Calculated properties

Within r2SCAN, an isolated Zr impurity in AlTi₃N₄ (#221) (remark: it replaces Al) is found to have a dissolution energy at saturation of -2.01 eV and a volume difference relative to the pure host of 5.8 Å³ per solute atom. An isolated Se impurity in GaTi₃N₂ (#194) was studied in r2SCAN (remark: it replaces Ga), where its dissolution energy at saturation equals 1.16 eV and its volume difference relative to the pure host equals -2.2 Å³ per solute atom. Within r2SCAN, an isolated Ba impurity in ThCr2Si2-type SmIr₂Si₂ (remark: it replaces Sm) is found to have a dissolution energy at saturation of 1.32 eV and a volume difference relative to the pure host of 8.9 Å³ per solute atom. Within r2SCAN, a dilute Ir solute in La2Zn6Ge3 (P-62m) (remark: it replaces Zn) is found to have a dissolution energy at saturation of 0.43 eV and a volume difference relative to the pure host of 2.2 Å³ per solute atom. Within r2SCAN, an isolated As impurity in ordered Sn₀.₂₅Ge₀.₇₅ (#115) (remark: it replaces Ge) is found to have a dissolution energy at saturation of 0.43 eV and a volume difference relative to the pure host of 7.7 Å³ per solute atom. An isolated Mn impurity in Ti₂Ag (#139) was studied in r2SCAN (remark: it replaces Ag), where its dissolution energy at saturation equals 0.56 eV, its volume difference relative to the pure host equals -1.3 Å³ per solute atom and its μ_solute equals 3.9 Bohr magnetons. Within r2SCAN, an isolated S impurity in MnFe₆Ga₆ (#71) (remark: it replaces Ga) is found to have a dissolution energy at saturation of 1.26 eV and a volume difference relative to the pure host of 0.0 Å³ per solute atom. Within r2SCAN, an isolated Si impurity in Hf₃Zn₃N (#227) (remark: it replaces Zn) is found to have a dissolution energy at saturation of 0.65 eV and a volume difference relative to the pure host of -0.8 Å³ per solute atom.